DFT results

scalar-relativistic ωB97M-V gives a single gas-phase pair of neutral P and La atoms (lowest electronic state found, relative to the separated-atom limit) (remark: not checked against measurements) a two-body interaction energy at 1.2 Å separation of 70.90 eV, a two-body interaction energy at 1.3 Å separation of 46.77 eV, a two-body interaction energy at 1.4 Å separation of 29.79 eV, a two-body interaction energy at 1.5 Å separation of 18.10 eV, a two-body interaction energy at 1.6 Å separation of 10.24 eV and a two-body interaction energy at 1.8 Å separation of 1.430 eV.